YbMnGe [P-62m] was studied in r2SCAN, where its plasma frequency ω_p equals 0.93 eV, its square root of the mean-square Fermi velocity equals 0.81 ×10⁵ m/s, its ρλ equals 53.8 ×10⁻¹⁶ Ω m², its lowest free-carrier plasma energy equals 0.49 eV, its maximum Drude plasma frequency equals 1.45 eV and its ρ × λ (best axis) equals 22.3 ×10⁻¹⁶ Ω m². Within r2SCAN, CaRh6GeAs3 [P-6m2] is found to have a real part of the relative permittivity at 633 nm of 4.4 and a dielectric loss factor ε″ at 633 nm wavelength of 21. Within r2SCAN, Ce2TaWN6 [P21/c] is found to have a mean Bader charge on cerium atoms of 2.08 e, a mean Bader charge on tantalum atoms of 2.59 e, a mean Bader charge on tungsten atoms of 2.59 e and a mean Bader charge on nitrogen atoms of -1.56 e. Within r2SCAN, Mg6PdSn2 [P-62m] is found to have a bulk elastic modulus of 52 GPa. Within HSE06, Cs2AgPuI6 [C2/m] is found to have a computed E_g of 2.64 eV. Zr5NiSn3 [P63/mcm] was studied in r2SCAN, where its electronic density of states N(E_F) with SO coupling equals 0.89 per eV per atom. Au5Zn4 [Immm] was studied in r2SCAN, where its 5d-projected electron count per Au site in the occupied bands equals 9.8, its normalized first moment of the occupied Au 5d projected density of states about E_F equals -4.94 eV, its 3d-projected electron count per Zn site in the occupied bands equals 10 and its normalized first moment of the occupied Zn 3d projected density of states about E_F equals -7.90 eV. VPd2Pt3 [P21/m] was studied in r2SCAN, where its stiffness coefficient c44 equals 117 GPa, its stiffness coefficient c55 equals 65.6 GPa, its stiffness coefficient c66 equals 126 GPa, its stiffness coefficient c15 equals 2.7 GPa, its stiffness coefficient c25 equals 6.6 GPa and its stiffness coefficient c35 equals 3.2 GPa. C15H13Cl2NO2 [P-1] was studied in HSE06, where its computed minimum direct energy gap equals 4.04 eV and its computed fundamental gap including spin–orbit effects equals 3.99 eV. Ba2IrTaO6 [Fm-3m] was studied in r2SCAN, where its m_e* (DOS) equals 4.1 mₑ, its electron effective density of states (Nc) at room temperature equals 2.1e+20 cm⁻³, its energy of the next conduction band above the lowest one equals 0.00 eV, its effective mass (holes) equals 2.0 mₑ, its valence-band density-of-states effective mass equals 11 mₑ and its valence band effective density of states N_v at room temperature equals 9.3e+20 cm⁻³. In the lab, AuSn (P63/mmc) shows a density of 11.833 g/cm³ (287.8 K, specific gravity of alloy at this composition). AuSn [Fddd] was studied in r2SCAN (remark: elastically unstable), where its ρ equals 11.7 g/cm³. NbMo4Ir5 [P4/mmm] was studied in r2SCAN, where its ΔE_f equals -0.37 eV per atom. Within r2SCAN, Na2SnS2F2 [C2/m] is found to have an average volume per atom of 18.4 A^3/atom. Sr11(CN2)2N6 [P42/mnm] was studied in r2SCAN, where its 2p-projected electron count per C site in the occupied bands equals 2.0, its VBM-referenced center of mass of the occupied C 2p partial DOS equals -6.98 eV, its 2p-projected electron count per N site in the occupied bands equals 4.5 and its VBM-referenced center of mass of the occupied N 2p partial DOS equals -1.89 eV. Ba2Ti3Nb4O18 [P21/c] was studied in r2SCAN, where its ΔE_f equals -3.19 eV per atom. Within r2SCAN, Nb5Ge [Cmmm] is found to have a worst-axis ρ_0λ of 18.0 ×10⁻¹⁶ Ω m². Within r2SCAN, Ca2ZnSi2 [C2/m] is found to have a Zn-site V_zz of 7.07 ×10²¹ V/m², a (V_xx − V_yy)/V_zz at the Zn site of 0.05, a Zn quadrupolar coupling magnitude of 20.9 MHz and a highest zero-field quadrupole resonance frequency of the Zn nuclei of 6.26 MHz. Within r2SCAN with spin–orbit coupling, AgInO(SeO4) [C2/c] is found to have a spin splitting ΔE_VB of 0.00 meV, an α (VB spin splitting) of 0.00 eV Å, a conduction-electron spin splitting of 0.00 meV and a conduction-band spin-splitting constant α of 0.00 eV Å. Zr3Pd4P4 [Immm] was studied in r2SCAN, where its imaginary part of the dielectric constant due to interband transitions at 3 eV equals 15 and its imaginary part of the dielectric constant due to interband transitions at 5 eV equals 8.1. Within r2SCAN+rVV10, Ba2S3 [I41md] is found to have a band gap pressure coefficient of -21.9 meV/GPa, a computed volumetric deformation potential of the energy gap of 0.83 eV, a computed a_V (lowest direct gap) of 0.85 eV and a hydrostatic bulk modulus of 38.0 GPa. RbSrTmBr6 [P-31c] was studied in r2SCAN+rVV10, where its in-plane (ab) electron effective mass equals 3.1 mₑ and its electron effective mass along c equals 15 mₑ. Within r2SCAN+rVV10, Ta3WTe2S6 [Imm2] is found to have a 5d-projected electron count per Ta site in the occupied bands of 4.0, a 5d-projected electron count per W site in the occupied bands of 4.8, a normalized first moment of the occupied W 5d projected density of states about E_F of -3.19 eV, a 5s-projected electron count per Te site in the occupied bands of 1.8, a normalized first moment of the occupied Te 5s projected density of states about E_F of -11.10 eV and a 5p-projected electron count per Te site in the occupied bands of 4.0. Within r2SCAN+U, Ti3VSb2(PO4)6 [R3] is found to have a bulk elastic modulus of 72 GPa. InGa3O6 [Cm] was studied in r2SCAN, where its m_e* (DOS) equals 0.25 mₑ, its electron effective density of states (Nc) at room temperature equals 3.2e+18 cm⁻³, its energy of the next conduction band above the lowest one equals 3.76 eV, its effective mass (holes) equals 1.9 mₑ, its valence-band density-of-states effective mass equals 7.2 mₑ and its valence band effective density of states N_v at room temperature equals 4.8e+20 cm⁻³.